## titanium(IV) oxide (TiO2) in #136, (100) slab, tetragonal rutile structure, 18.4 Å slab cleaved where the atomic layers lie 0.50 Å apart, both surfaces ending in O, optimized (1×1) geometry, uppermost O site
r²SCAN results
outward displacement from the ideal bulk position: 0.05 Å
in-plane shift Δr∥ from the bulk lattice site: 0.30 Å
partial charge from Bader analysis: -1.07 e
d_min(O-Ti): 1.837 Å